With r2SCAN+rVV10, we obtain for PaHCl2 (P63/mmc) an electrons per atom (filled shells, Pa 6d) of 1.9, a band centre from the Fermi level (filled shells, Pa 6d) of -5.68 eV, an electrons per atom (filled shells, Pa 5f) of 2.0, a band centre from the Fermi level (filled shells, Pa 5f) of -1.14 eV, an electrons per atom (filled shells, H 1s) of 1.0 and a band centre from the Fermi level (filled shells, H 1s) of -5.61 eV.
Calculations on LiBaCeBr6 (P-31c, #163) with r2SCAN+U shifted to the HSE06 gap yield an onset of direct absorption at 1 per μm of 6.17 eV, a calculated onset above band gap of 1.36 eV, an onset of direct absorption at 10 per μm of 7.12 eV, a direct absorption at 589 nm of 0.00 per μm and an efficiency of an ideal solar cell 0.5 μm thick by direct absorption of 0.0 %.
With r2SCAN, we obtain for Ca2CuAl2 (Immm, #71) a permittivity at 633 nm (ε1) of -7.0 and a permittivity at 633 nm (ε2) of 11.
With r2SCAN, we obtain for Cd3Al2Si3O12 garnet a mean Bader charge (Cd) of 1.39 e, a mean Bader charge (Al) of 2.61 e, a mean Bader charge (Si) of 3.31 e and a mean Bader charge (O) of -1.61 e.
With r2SCAN, we obtain for La3Fe2P2N3 (I4/mmm, #139) a nearest neighbours (P–N) of 1.72 Å, a nearest neighbours (Fe–P) of 2.21 Å and a nearest neighbours (La–N) of 2.49 Å.
Calculations on C9H10O3 (P21, #4) with r2SCAN+rVV10 shifted to the HSE06 gap yield an onset of direct absorption at 1 per μm of 4.63 eV, a calculated onset above band gap of 0.07 eV, an onset of direct absorption at 10 per μm of 5.09 eV, a direct absorption at 589 nm of 0.00 per μm and an efficiency of an ideal solar cell 0.5 μm thick by direct absorption of 0.0 %.
Calculations on Ir-193 Mossbauer data on YIr2Ge4 (Pnma, #62) with r2SCAN yield a mean isomer shift against Ir metal of 0.14 mm/s.
Calculations on silver(I) sulfate (I-42m, #121) with r2SCAN yield a bulk modulus of 48 GPa.